Calculated properties

HSE06 predicts that the Co_Zr defect in monoclinic zirconia (charge 0, spin 5/2, about C1 symmetry, nucleus: O with 1 Co at 2.07 Å and 3 Zr at 2.16 to 2.28 Å, 2.07 Å from the atom with the most spin) has an isotropic ¹⁷O hyperfine coupling a of -9.19 MHz, an axial ¹⁷O hyperfine coupling b (A∥ = a + 2b) of -3.19 MHz, a quadrupole coupling eQVzz/h of ¹⁷O of -1.58 MHz, a field-gradient asymmetry η of 0.39, a net spin on the atom (in its Voronoi cell) of 0.119 electrons and a net s spin on the atom (in its PAW sphere) of 0.006 electrons.
DD-PBE0 on HSE06 geometries predicts that the (Ca_Hf–W_Hf) defect complex in monoclinic hafnium oxide (#14) (charge +1, spin 1/2, about C1 symmetry, nucleus: O with 3 Hf at 2.04 to 2.16 Å, 2.61 Å from the atom with the most spin) (remark: this charge is never the stable one) has an isotropic ¹⁷O hyperfine coupling a of -15.4 MHz, an axial ¹⁷O hyperfine coupling b (A∥ = a + 2b) of -16.7 MHz, a quadrupole coupling eQVzz/h of ¹⁷O of -1.69 MHz and a net spin on the atom (in its Voronoi cell) of 0.098 electrons.
r2SCAN on HSE06 geometries predicts that the (Ca_Al–La_Al) defect complex in sapphire (alumina) (charge 0, spin 1/2, about C1 symmetry, nucleus: O with 2 Al at 1.87 to 1.92 Å, 1 O at 2.14 Å, 1 La at 2.18 Å and 1 Ca at 2.24 Å, 2.14 Å from the atom with the most spin) (remark: in a test radical the isotropic part was over 25% off the all-electron value) has an isotropic ¹⁷O hyperfine coupling a of -82.7 MHz and an axial ¹⁷O hyperfine coupling b (A∥ = a + 2b) of -65.1 MHz.
PBEsol on HSE06 geometries gives the (Ga_Hf–N_O) defect complex in HZO (HfZrO4) (#7) (polar orthorhombic phase, Hf and Zr in alternate (001) planes, charge -1, spin 1/2, on the O site with 2 Hf and 1 Zr at a mean 2.11 Å, about C1 symmetry, nucleus: O with 2 Hf at 2.03 to 2.16 Å and 1 Zr at 2.16 Å, 2.68 Å from the atom with the most spin) (remark: this charge is never the stable one) an isotropic ¹⁷O hyperfine coupling a of -13.0 MHz, an axial ¹⁷O hyperfine coupling b (A∥ = a + 2b) of -9.83 MHz, a quadrupole coupling eQVzz/h of ¹⁷O of 1.38 MHz and a net spin on the atom (in its Voronoi cell) of 0.061 electrons.